* (20$\bar{2}$1)[1$\bar{2}$10] symmetric tilt grain boundary of hcp Re: r²SCAN shortest Re-Re distance 2.47 Å